{"compound": "Au3 Bi5 Sb1", "space_group": "P31m, no. 157", "method": "HSE06 hybrid DFT", "remark": "doubtful: it includes the strain energy of another functional's geometry", "formation enthalpy [eV/atom]": 0.04}
{"compound": "Ga2 Sc1 Zn2", "space_group": "I4/mmm, no. 139", "method": "HSE06 hybrid DFT", "N(E) within ~0.2 eV of EF [states/eV per atom]": 0.178}
{"compound": "Ge14 Sb2 Se19", "space_group": "P1, no. 1", "system": "dopants on nearby sites", "method": "r2SCAN+rVV10", "N(E) within ~0.4 eV of EF [states/eV per atom]": 0.256}
{"compound": "Mg5 P4 Sr1", "space_group": "P-3m1, no. 164", "method": "HISS", "theoretical direct band gap [eV]": 3.086, "directionally averaged hole effective mass (harmonic mean) [mₑ]": 0.348}